First-principles data

Mg$_2$ZnAs$_2$ (Ibam, orthorhombic), keeping the Mg$_2$ZnSb$_2$ lattice by PBEsol -> calculated bandgap 0.00 eV
Au$_2$GeO$_3$ (Imm2, orthorhombic) by HSE06 -> formation energy from the elements -0.47 eV atom⁻¹
Sr$_4$Ga$_6$O$_{12}$S (I-43m, cubic) by r²SCAN -> Hill-averaged shear modulus G$_H$ 18.95 GPa, VRH Young's modulus 52.86 GPa, elastic constant C$_{11}$ 103.8 GPa, elastic constant C$_{12}$ 73.26 GPa, elastic constant C$_{44}$ 21.91 GPa
HfZrV6Ge4 (Amm2), +2.4% biaxial strain in the (001) plane, other dimensions held by mBEEF (remark: doubtful: the average over energy may be far from the value at the Fermi level itself, and can even change the other way) -> DOS near E$_F$ (about ±0.4 eV) 0.531 states/eV per atom